Simulation summary

- MnRuIr3 in C2/m: DFT (r2SCAN) occupation n_3d per Mn atom 5.6, mean energy of the filled manganese 3d states measured from the Fermi level -3.04 eV, occupation n_4d per Ru atom 7.2, mean energy of the filled ruthenium 4d states measured from the Fermi level -3.26 eV, occupation n_5d per Ir atom 7.9, mean energy of the filled iridium 5d states measured from the Fermi level -3.71 eV
- Pt5GeSb in P4/mmm: DFT (r2SCAN) occupation n_5d per Pt atom 9.1, mean energy of the filled platinum 5d states measured from the Fermi level -3.71 eV, occupation n_4s per Ge atom 1.4, mean energy of the filled germanium 4s states measured from the Fermi level -10.63 eV, occupation n_4p per Ge atom 2.9, mean energy of the filled germanium 4p states measured from the Fermi level -5.26 eV
- Ca2Pt5Cu2In intermetallic in P4/mbm: DFT (r2SCAN) occupation n_5d per Pt atom 9.2, mean energy of the filled platinum 5d states measured from the Fermi level -3.05 eV, occupation n_3d per Cu atom 9.8, mean energy of the filled copper 3d states measured from the Fermi level -2.92 eV, occupation n_5s per In atom 1.3, mean energy of the filled indium 5s states measured from the Fermi level -6.11 eV
- K6InTe4Cl in P63mc: r²SCAN+rVV10 occupation n_3p per K atom 6.0, K 3p-band center vs. VBM (occupied states) -13.55 eV, occupation n_5s per In atom 1.1, In 5s-band center vs. VBM (occupied states) -5.43 eV, occupation n_5p per In atom 1.9, occupation n_5s per Te atom 1.8